Computed values

| formula | case | functional | remark | isotropic ⁶¹Ni hyperfine coupling a [MHz] |
|---|---|---|---|---|
| wurtzite zinc oxide | Ni substituting for Zn, charge 0, spin 1, about Cs symmetry, nucleus: Ni with 4 O at 1.96 to 1.99 Å, part of the defect and with the most spin | DD-PBE0 on HSE06 geometries | transition-metal guests' couplings missed their lab check; much of the isotropic part may be the PAW potential's error; the orbital term is left out, and may be large | 59.2 |
| zinc-blende Si0.5Ge0.5 | Ni substituting for Si, an ordered alloy, charge +1, spin 1/2, about C3v symmetry, nucleus: Ni with 4 Ge at 2.31 to 2.35 Å, part of the defect and with the most spin | r²SCAN on HSE06 geometries | transition-metal guests' couplings missed their lab check; sensitive to the k-mesh; much of the isotropic part may be the PAW potential's error; rough, as it's sensitive to the k-mesh; the orbital term is left out, and may be large | 16.0 |